Computed values

Q: What does r2SCAN+rVV10 give for Ba3Ti2O7 in No. 42 ((001) plane strained biaxially by +1%)?
A: The electron band mass is 0.96 m0.

Q: What does DFT (r2SCAN) give for ordered Hf0.5Zr0.25Ti0.25O2 in No. 121 (uniaxially strained by -1% along [110]) (remark: doubtful)?
A: The electron band mass is 2.61 m0.

Task: estimate the r2SCAN+D3(BJ) result for ordered Ge2.5Si0.5N4 in No. 82.
Answer: electron band mass 0.26 m0

Task: estimate the DFT (PBEsol) result for ordered Cd0.75Zn0.25F2 in No. 65.
Answer: electron band mass 0.42 m0

Q: What does PBE+D3(BJ) give for ordered Ga0.5Al0.5P in No. 156?
A: The electron band mass is 0.29 m0.

Task: estimate the PBE+D3(BJ) result for Sn2PtS5Se in No. 156 (uniaxially strained by +0.5% along [0001]).
Answer: electron band mass 0.38 m0

Task: estimate the PBE+D3(BJ) result for AuGaCl4 in No. 12 (at 1 gigapascals).
Answer: electron band mass 0.39 m0

Measurements on unstrained PbSe (Fm-3m) find an electron mass of 0.07 m_e (300 K).
Q: What does DFT (PBE) give for rock-salt PbSe in Fm-3m (+1.6% biaxial strain in the (001) plane, other dimensions held)?
A: The electron band mass is 0.14 m0.

Task: estimate the DFT (PBE) result for KAu3S2 in No. 12 (uniaxially strained by +0.75% along [001]) (remark: doubtful: it relaxed to a cell whose proportions differ from the given one's by over 8%).
Answer: electron band mass 0.37 m0

Task: estimate the SCAN result for ordered Sn0.5Ge0.5S0.5Te0.5 in No. 160 (applied [1-100]–[0001] shear of +1.12%).
Answer: electron band mass 0.20 m0

Task: estimate the DFT (PBE) result for Zn2SiO4 in No. 122 ((001) in-plane biaxial strain of +1.5%, no out-of-plane cell relaxation).
Answer: electron band mass 0.32 m0

Task: estimate the optB88-vdW result for Mg2ZnO3 in No. 164.
Answer: electron band mass 0.30 m0

Q: What does DFT (PBE) give for NaAgGa2S4 in C2/m (at 1 GPa)?
A: The electron band mass is 0.16 m0.

Q: What does DFT (PBE) give for Tl2ZnTiS4 in No. 12 (remark: doubtful)?
A: The electron band mass is 0.59 m0.

Task: estimate the DFT (PBEsol) result for Sn9Si3O16 in C222 (+3% biaxial strain in the (001) plane) (remark: doubtful).
Answer: electron band mass 0.52 m0

Q: What does vdW-DF-cx give for Li2BaTa2O7 in No. 139 (uniaxially strained by -1.5% along [110])?
A: The electron band mass is 0.41 m0.